HfNi2Si2 (I4/mmm), at 10 GPa
functional: PBEsol
volume: 12.6 Å³/atom

ScCu2GaO4 (P-3m1)
functional: r2SCAN
remark: doubtful
hole mass (harmonic mean over directions): 2.304 m_e

cesium rubidium gallium fluoride (Cs2RbGaF6) (C2/m)
functional: PBEsol
formation energy: -2.83 eV/atom

Ti3Mo3Si4 (Amm2)
functional: AM05
remark: doubtful: it includes the strain energy of another functional's geometry
formation energy: -0.69 eV/atom

Hg3S2Te4Zn3 (P3m1)
functional: HISS
computed smallest direct gap: 0.354 eV
hole mass (harmonic mean over directions): 0.199 m_e

Zn2Al intermetallic (P-3m1)
functional: HSE06
remark: doubtful: the k-mesh, or the interpolation on it, may be too coarse
density of states within about 0.2 eV of the Fermi level: 0.206 states/eV per atom
mean Fermi velocity: 11.94 10⁵ m/s

Ta2WSnSe8 (P3m1)
functional: vdW-DF3-opt2
density of states within about 0.4 eV of the Fermi level: 0.514 states/eV per atom

W2IrAg (Pmmm)
functional: PBEsol
bulk modulus: 284 GPa